amorphous HfO2 sandwiched between TiN(001) electrodes with 5.2 additional O atoms/nm², Ti atom (bonded to 5 N at 2.05 to 2.16 Å and 1 Cl at 2.43 Å; bonded to the added Cl; in the electrode's outer plane) at interstitial Cl (2.3 Å into the amorphous HfO2 from the electrode's outer plane) in a stack / PBEsol ΔSCF on r2SCAN geometries (remark: atoms' shifts narrowly missed their lab check; one small model of the interface; the stack has a lower, rebuilt form; includes a wider rearrangement of the stack) / core-level Ti 2p3/2 binding energy (from the Fermi level, calibrated to one measured line): 456.03 eV / core-level Ti 2p binding-energy shift (relative to the mean line inside the electrode without the defect): 0.52 eV / initial-state part of the Ti 2p shift (relative to the mean line inside the electrode without the defect): 0.40 eV / final-state (screening) part of the Ti 2p shift (relative to the mean line inside the electrode without the defect): 0.12 eV
bare C54-TiSi2(001), surface Ti atom (bonded to 8 Si, and to I of the adsorbate; 0.1 Å above the adsorbate-free surface's top heavy atom; one of 2 alike) beside reacted SiH2I2 (split into SiH2 (on Si and Ti) and 2 × I (on Ti)), coverage 0.64 per nm² / r2SCAN ΔSCF on r2SCAN+rVV10 geometries (remark: its lab check passed, but had no case like this; the thin slab distorts; the surface is metastable, as it has a lower form; its calibration, in a metal, may not carry over; other products may be lower) / core-level Ti 2p3/2 binding energy (from the Fermi level, calibrated to one measured line): 454.07 eV
hydroxylated anatase TiO2(001) at a terminal OH coverage of 4.7 nm⁻², surface Ti atom (bonded to 5 O, and to S of the adsorbate; 1.6 Å below the adsorbate-free surface's top heavy atom) beside intact adsorbed EtSH, adsorbed at an areal density of 0.78/nm² / HSE06 ΔSCF on r2SCAN+rVV10 geometries (remark: its lab check passed, but had no case like this; the real surface's full reconstruction is left out; its calibration, in a metal, may not carry over; less sure for a transition metal in a compound) / core-level Ti 2p3/2 binding energy (from the vacuum level of the adsorbate-free surface, calibrated to one measured line): 463.55 eV
clean (100)-oriented TiN surface, surface Ti atom (bonded to 5 N, and to C of the adsorbate; 0.1 Å below the adsorbate-free surface's top heavy atom) beside intact adsorbed (benzene)(1,3-cyclohexadiene)ruthenium, adsorbed at an areal density of 0.86/nm² / PBEsol ΔSCF on r2SCAN+rVV10 geometries (remark: its lab check passed, but had no case like this; partly dissociated, with a bond stretched by over 18%; its calibration, in a metal, may not carry over) / core-level Ti 2p3/2 binding energy (from the Fermi level, calibrated to one measured line): 454.80 eV